| formula | space group | case | method | remark | result | measured |
|---|---|---|---|---|---|---|
| K₂SrZn₂S₄ | C2/m | - | HSE06 | - | formation energy -1.38 eV/atom | - |
| hexagonal tungsten disilicide | P6₂22 | Cr atom occupying a W lattice site (Cr_W), 1-in-9 replacement | HISS+SOC | - | theoretical widest gap near the Fermi level 0.509 eV; theoretical gap between filled and empty levels 0.509 eV | WSi2 (hexagonal, P6222): band gap 0.4 eV (film, resistivity vs temperature) |
| Y₂IrSi | C2 | Au atom occupying an Ir lattice site (Au_Ir), 1-in-7 replacement | PBEsol | - | density of states within about 0.4 eV of the Fermi level 0.737 states/eV per atom | - |
| MgHg₂Zn₃Te₆ | P3m1 | Cd atom occupying a Hg lattice site (Cd_Hg) (site 2 of 2), 1-in-8 replacement | HSE06 | - | theoretical widest gap near the Fermi level 1.222 eV; theoretical gap between filled and empty levels 1.222 eV | - |
| Y₃ScIn₄ | P4/mmm | - | rMS-RPBEl | doubtful: it includes the strain energy of another functional's geometry | formation energy -0.55 eV/atom | - |
| Ga2PAs | P21/m | (010) surface, 17.6 Å film | PBEsol | - | ionization energy 4.83 eV | - |
| BaCaSnSb2 | C2 | - | HSE06 | - | density of states within about 0.4 eV of the Fermi level 0.303 states/eV per atom | - |
| Sc₅Pd₄Zn | P4/mmm | - | PET-MAD-S 1.6 (machine-learned potential) | - | elastic constant C44 41.82 GPa; Poisson's ratio (Hill average) 0.321; longitudinal speed of sound in a polycrystal 4.660 km/s; transverse speed of sound in a polycrystal 2.395 km/s; elastic Debye temperature 304.8 K | - |